DFT results

PBEsol predicts that Ba2InPbP (P21/m) has a density of states within about 0.2 eV of the Fermi level of 0.152 states/eV per atom, a shear modulus (Hill average) of 12.57 GPa, a Young's modulus (Hill average) of 31.27 GPa, a Poisson's ratio (Hill average) of 0.244, a longitudinal speed of sound in a polycrystal of 2.526 km/s and a transverse speed of sound in a polycrystal of 1.470 km/s.
HSE06 gives the (10-10) surface of WCoGe (P-62m) (15.6 Å film) a density of states within about 0.2 eV of the Fermi level of 0.299 states/eV per atom, a spin polarisation near the Fermi level of 13.90 % and a largest spin moment on one atom of 1.886 μB.
rev-vdW-DF2 predicts that a film with its surfaces parallel to the (110) planes of ZnAl3 (t_film ≈ 8 Å, surface ∥ parent {100}_cubic, outermost Al → Cd) (remark: doubtful) has a density of states within about 0.2 eV of the Fermi level of 0.360 states/eV per atom.
PBEsol predicts that YZrCo2(110) surface (P4/mmm) (6.8 Å thick film) has a density of states within about 0.2 eV of the Fermi level of 0.936 states/eV per atom and a spin polarisation near the Fermi level of -5.95 %.